Simulation summary

oxygen vacancy in amorphous InGaZnO4 (168-atom model no. 8, E_F = E_CBM, chemical potential from ½O2) was studied in DD-PBE0 (remark: a learned potential made the glass; not checked against measurements; corrected for the glass's own relaxation; a lower path may be missing), where its E_form,min + E_mig (long-range), charge +2 equals 4.51 eV.